DFT results

DFT (r2SCAN) gives cubic potassium cadmium fluoride [Pm$\bar{3}$m] a K$_{0}$ of 66 GPa.

MACE-MPA-0 (machine-learned potential) predicts that Ni$_{3}$MoGe$_{2}$Si$_{2}$ [Pm] has a K$_{0}$ of 142 GPa.

PET-OMAD-S (machine-learned potential) predicts that Hf2Ti2CN3 [R3m] has a K$_{0}$ of 252 GPa.

DFT (PBEsol) predicts that GeSi$_{7}$ [P$\bar{4}$3m] has a K$_{0}$ of 91 GPa.

MACE-MPA-0 (machine-learned potential) predicts that NbScP$_{2}$ [Pmc2$_{1}$] has a K$_{0}$ of 139 GPa.

SevenNet-l3i5 (machine-learned potential) predicts that Cu$_{3}$Pt [Pm$\bar{3}$m] has a K$_{0}$ of 169 GPa.

As measured, Ni (Fm-3m) has a bulk modulus of 177 GPa (298 K). DFT-LDA gives Ni (nickel) a K$_{0}$ of 251 GPa.

MACE-MPA-0 (machine-learned potential) gives VGa2 [P6422] (remark: doubtful: the cell is unstable against strain in DFT) a K$_{0}$ of 123 GPa.

PET-OMat-S (machine-learned potential) gives Ge$_{3}$Si$_{3}$N$_{8}$ [R3] a K$_{0}$ of 217 GPa.

DFT (PBE) gives Al$_{2}$PN [P$\bar{4}$m2] (fixed Ga$_{2}$PN cell) (remark: doubtful: differences from other cells or methods may come from unequal k-meshes, smearings or other settings) a K$_{0}$ of 92 GPa.

PET-OMat-S (machine-learned potential) gives HfPdO$_{3}$ [R$\bar{3}$] (fixed NiHfO$_{3}$ cell) a K$_{0}$ of 234 GPa.

MACE-MPA-0 (machine-learned potential) predicts that Th2Fe17 [R-3m] has a K$_{0}$ of 122 GPa.

Stillinger-Weber (force field) predicts that Cd2Zn2S3Se [P3m1] has a K$_{0}$ of 77 GPa.

MACE-MPA-0+D3(BJ) (machine-learned potential) gives TiHf$_{2}$S$_{3}$Se$_{3}$ [P3m1] a K$_{0}$ of 40 GPa.

SevenNet-l3i5 (machine-learned potential) gives Li2CuAl3O6 [C2/m] a K$_{0}$ of 88 GPa.

PET-OMat-S (machine-learned potential) gives ScYN$_{2}$ [P$\bar{3}$m1] a K$_{0}$ of 171 GPa.

PET-OMat-S (machine-learned potential) predicts that WCoAl10 [R-3] has a K$_{0}$ of 115 GPa.

PET-OMat-S+D3(BJ) (machine-learned potential) predicts that CdI2-type magnesium iodide has a K$_{0}$ of 18 GPa.

PET-OMAD-S+D3(BJ) (machine-learned potential) gives W2Mo2S7Se [Pm] a K$_{0}$ of 79 GPa.

SevenNet-0 (machine-learned potential) gives Ti$_{2}$MnCdO$_{6}$ [R3] a K$_{0}$ of 148 GPa.

DFT (PBEsol) gives Ga$_{2}$IrLi [Fm$\bar{3}$m] a K$_{0}$ of 142 GPa.

PET-OMat-S (machine-learned potential) predicts that Ga$_{3}$NAs$_{2}$ [I$\bar{4}$m2] (fixed Al$_{3}$NAs$_{2}$ cell) has a K$_{0}$ of 101 GPa.

MACE-MPA-0 (machine-learned potential) predicts that Ni$_{3}$Co$_{4}$Cu [P$\bar{4}$m2] has a K$_{0}$ of 203 GPa.

SevenNet-l3i5 (machine-learned potential) gives scandium ruthenium iron oxide (ScRuFe<sub>2</sub>O<sub>6</sub>) [R3, #146] a K$_{0}$ of 171 GPa.